Bi3SbSe8 in P1 by r2SCAN+D3(BJ) -> volume 29.1 Å³ per atom
Hf$_{4}$IrAuSi$_{4}$ in #83 by MACE-MPA-0 (machine-learned potential) -> volume 16.5 Å³ per atom
Mn$_{2}$Fe$_{4}$GeGa in #38 by SevenNet-0 (machine-learned potential) -> volume 12.0 Å³ per atom
Li$_{6}$TaNb$_{4}$VCo$_{6}$Al$_{6}$ in #1 by DFT-r2SCAN -> volume 13.2 Å³ per atom